Calculated properties

At the r²SCAN level, lanthanum yttrium oxide (R-3) shows a cell volume per atom of 16.0 Å^3/atom. At the SevenNet-l3i5 (machine-learned potential) level, Hf₃Cr₂N₅ (I4/mmm) shows a cell volume per atom of 10.9 Å^3/atom.